Calculated properties

We ran r²SCAN+rVV10 on monoclinic As2Mo (space group C2/m) and found that its density of states within about 0.2 eV of the Fermi level is 0.329 states/eV per atom. When SrMgIn2Zn2 (space group P-3m1) (on the lattice of SrMgAg2Zn2) is calculated with DFT-PBEsol, the density of states within about 0.2 eV of the Fermi level is 0.362 states/eV per atom, the Drude plasma energy (mean over directions) is 5.138 eV, the Drude plasma energy (in the basal plane) is 5.272 eV, the Drude plasma energy (along c) is 4.858 eV, the resistivity times mean free path, ρλ (mean over directions) is 15.94 10⁻¹⁶ Ω m² and the resistivity times mean free path, ρλ (in the basal plane) is 15.03 10⁻¹⁶ Ω m².